DFT results

According to DFT (r2SCAN), AgInSeS (space group Pm) (1 + 1 superlattice) has a mean bond length at the Se site for 4-fold coordination of 2.648 Å and a mean bond length at the S site for 4-fold coordination of 2.535 Å.
According to DFT (r2SCAN), orthorhombic Cu2As2SeS (space group Pmc21) (1 + 1 superlattice) has a mean bond length at the Se site for 4-fold coordination of 2.410 Å.
According to hybrid DFT (HSE06), monoclinic SrY2Se4 (space group P2/m) has a mean bond length at the Se site for 4-fold coordination of 2.926 Å.
At the DFT (r2SCAN) level, MgCu2SnSe2S2 (space group P222) (2 + 2 superlattice) shows a mean bond length at the Se site for 4-fold coordination of 2.495 Å.
At the DFT (r2SCAN) level, CuHg2GaSe2S2 (space group Cm) (2 + 2 superlattice) shows a mean bond length at the Se site for 4-fold coordination of 2.549 Å and a mean bond length at the S site for 4-fold coordination of 2.446 Å.
At the hybrid DFT (HSE06) level, IrSnSe (space group P21/c) shows a mean bond length at the Se site for 4-fold coordination of 2.537 Å.